Simulation summary

rhombohedral Bi2Se3 (R-3m, #166), scandium substitutional on bismuth | r2SCAN+rVV10 with HSE06 band edges (remark: this method missed its lab check) | only stable charge state q: 0.00 e
Ga3AlP4 (P-43m), Y on Al's site, an ordered alloy | DFT-HSE06 | only stable charge state q: 0.00 e
Ge4SeS3 (P-1, #2), interstitial sodium atom, atomically ordered alloy | r2SCAN+rVV10 with HSE06 band edges (remark: the carriers may be the host's own; a lower state may be missing; a further charge may be stable) | only stable charge state q: 1 e
Bi3SbTe6 (R-3m, #166), interstitial palladium atom, atomically ordered alloy | DD-RSH-CAM (remark: a lower state may be missing; a further charge may be stable; this method missed its lab check) | only stable charge state q: 0.00 e
orthorhombic GeSe, beryllium substitutional on germanium | DD-RSH-CAM | only stable charge state q: 0.00 e